When Ag2NiInF7 weberite is calculated with PBE+U, the atomic volume is 14.8 A^3/atom.